First-principles data

- Cd0.864Ge0.136Se in P6_3mc, No. 186, random-alloy phase: hybrid DFT (HSE06) theoretical band gap with SOC 1.13 eV
- PdS6Ta2 in C2/m, No. 12, point defect Cl_{S}, 4i, frac. coords. 0.34 0 0.46, growth conditions minimizing the defect's E_form: r²SCAN+rVV10 with HSE06 band edges formation energy for E_F in the middle of the band gap 0.28 eV
- BaCaMgPSb in Cmc2_1, No. 36, point defect Va_{Ba}, at the allowed chemical potentials that minimize its formation energy: r²SCAN+rVV10 with HSE06 band edges (remark: further charges may be stable) formation energy for E_F in the middle of the band gap 2.79 eV
- (11-20) B2FO4Sb surface in P3_2, No. 145, outermost layer F (out of OF), subsurface B (out of SbB2), O, Sb, half a plane of O and O, from the bulk band edges: hybrid DFT (HSE06) ionisation energy 8.03 eV
- wurtzite-stannite Cu2HgSe4Si: r²SCAN with HSE06 band edges p-type Fermi-level pinning energy relative to the valence band maximum 0.10 eV, E_C − E_F at the n-type dopability limit 0.33 eV
- BaCuTe3Y in Cmcm, No. 63, point defect La_{Ba}: r²SCAN+rVV10 with HSE06 band edges E(0/+) - E_VBM 1.13 eV, E_CBM - E(0/+) 0.03 eV
- Ca7In3O2 in Cmmm, (110) surface, ending in Ca over CaO, Ca and In and, on the other side, ending in CaO over Ca and In: DFT (r2SCAN) surface energy γ̄ (mean of top and bottom surfaces) 0.85 J m-2, mean surface stress (f_xx + f_yy)/2 (tension positive) 0.9 N/m
- (21-30) alpha-Al4C4Si surface, outermost layer Al3C2, subsurface Al2Si2C4: DFT (r2SCAN) offset of occupied surface levels above the VB edge 0.16 eV, unoccupied surface-state depth (E_c − E_ss) 0.19 eV, tensile surface stress τ averaged over in-plane directions 1.0 N/m
- BCaN3Sr2 in P4/mmm, No. 123, point defect Si_{B}: hybrid DFT (HSE06) (remark: further charges may be stable) E(−/0) - E_VBM 0.34 eV, E_CBM - E(−/0) 1.35 eV, E(2−/−) - E_VBM 1.67 eV, E_CBM - E(2−/−) 0.03 eV
- alpha-aluminum oxide in R-3c, No. 167, H_{i}–H_{i} pair: hybrid DFT (HSE06) metastable E(+/2+) - E_VBM 6.32 eV, metastable E_CBM - E(+/2+) 1.78 eV, metastable E(0/+) - E_VBM 1.92 eV, metastable E_CBM - E(0/+) 6.19 eV, metastable E(2−/−) - E_VBM 5.17 eV, metastable E_CBM - E(2−/−) 2.94 eV
- (110) GaZr5 surface in Cmmm, No. 65, outermost layer half a plane of Zr, subsurface Zr and Zr: DFT (r2SCAN) work function φ 3.47 eV
- Al2Ti7O15 in C2/m, (010) surface, ending in Al2Ti7O15 over Al2Ti7O15: DFT (r2SCAN) surface energy γ 1.67 J m-2
- AlAsSZn in R3m, No. 160, point defect As_{S}, at the allowed chemical potentials that minimize its formation energy: r²SCAN with HSE06 band edges (remark: further charges may be stable) defect formation energy at the valence band maximum (q = +1) 1.65 eV, defect formation energy at the valence band maximum (q = 0) 0.84 eV, defect formation energy at the valence band maximum (q = -1) 1.15 eV
- AgCuO2 in C2/m, No. 12, point defect F_{O}: r²SCAN with HSE06 band edges ZPL position for hole capture by a center of charge 0 0.49 eV, relaxation energy for hole capture in charge state 0 0.09 eV, emission peak energy for radiative hole capture in charge state 0 0.40 eV, emission bandwidth at 300 K for hole capture by a center of charge 0 0.16 eV
- (0001) AlFe4Si2V surface in R-3m, No. 166, outermost layer half a plane of Fe, subsurface Si, from the bulk band edges: DFT (r2SCAN) ionisation energy 4.44 eV
- fcc rhodium metal, Rh-vacancy-assisted migration of Rh-site Ni: DFT (r2SCAN) E_mig for 3D diffusion 1.58 eV, highest transition-state energy among solute hops 1.20 eV, activation energy of the diffusion coefficient 3.40 eV, vacancy formation energy E_f 1.81 eV, E_b(sol–vac) (attraction positive) -0.02 eV
- (0001) ordered Ba0.5Ca0.5Fe2O4 surface in P-31m, No. 162, outermost layer half a plane of BaO2, subsurface 2 Fe, from the bulk band edges: r²SCAN+U ionisation energy 5.70 eV
- (100) CoIn5Sm surface in P4/mmm, No. 123, outermost layer half a plane of In, subsurface SmCoIn2: DFT (r2SCAN) tensile surface stress τ averaged over in-plane directions 1.7 N/m
- IrS2 in Pnma, Br on S's site, site 4c at 0.49 0.25 0.72, in the growth that favours it most: r²SCAN with HSE06 band edges (remark: further charges may be stable) formation energy for E_F in the middle of the band gap 1.21 eV
- (2-10) CuLi2O8W2 surface in P-1, No. 2, outermost layer O (out of CuO4), subsurface LiO2, W, CuO3 (out of CuO4) and W, from the bulk band edges: DFT (r2SCAN) ionisation energy 7.74 eV
- SrV0.75Ge0.25O3 in Pm-3m, No. 221, random-alloy phase: r²SCAN+U mean magnitude of m_s(V) inside atomic spheres 0.80 μ_B
- (100) Mg2MnN4Sr surface in Pmn2_1, No. 31, outermost layer N, subsurface Mg: DFT (r2SCAN) work function φ 3.77 eV
- MgPdF6 in R-3, (0001) surface, ending in half a plane of Mg over 3 F: DFT (r2SCAN) outward relaxation of surface Mg atoms relative to the slab center -2.07 Å
- (100) CuMg6O8Zn surface in P4/mmm, No. 123, outermost layer Mg4O4, subsurface CuMg2ZnO4: DFT (r2SCAN) work function φ 3.57 eV
- Cu2GeTe3 in Imm2, dilute Mn solute: r²SCAN+rVV10 (remark: it replaces Ge) ΔH_sol at saturation 0.19 eV, solute relaxation volume -2.5 Å³ per solute atom, solute magnetic moment 4.2 μ_B
- (010) C32H28CaO14PbS4 surface in C2/m, No. 12, outermost layer 2 H, subsurface C2S: r²SCAN+rVV10 unoccupied surface-state depth (E_c − E_ss) 1.51 eV, tensile surface stress τ averaged over in-plane directions -0.1 N/m
- (100) CuNi3 surface in P4/mmm, No. 123, outermost layer half a plane of Ni, subsurface NiCu: DFT (r2SCAN) outward relaxation of surface Ni atoms relative to the slab center -0.15 Å
- AlCr2 in I4/mmm, No. 139, neutral point defect Va_{Cr}, at the Cr-rich extreme: DFT (r2SCAN) energy of formation 1.66 eV
- Bi6O18TeTi3 in P1, No. 1, point defect N_{O}, site 1a: 0.39 0.36 0.41: hybrid DFT (HSE06) E(0/+) - E_VBM 1.21 eV, E_CBM - E(0/+) 2.54 eV, E(−/0) - E_VBM 1.48 eV, E_CBM - E(−/0) 2.27 eV
- delta-tungsten mononitride in P-6m2, No. 187, dilute-limit Ru incorporation: DFT (r2SCAN) (remark: it replaces W) ΔH_sol at saturation 0.30 eV, solute relaxation volume 1.0 Å³ per solute atom
- TiTaC2 in P4/mmm, dilute Rh solute: DFT (r2SCAN) (remark: it replaces Ti) ΔH_sol at saturation 2.63 eV, solute relaxation volume 0.4 Å³ per solute atom
- AsInS4 in I-4, No. 82, point defect F_{S}, at the allowed chemical potentials that minimize its formation energy: r²SCAN+rVV10 with HSE06 band edges defect formation energy at the valence band maximum (q = +1) -0.11 eV, defect formation energy at the valence band maximum (q = 0) 1.23 eV, defect formation energy at the valence band maximum (q = -1) 2.71 eV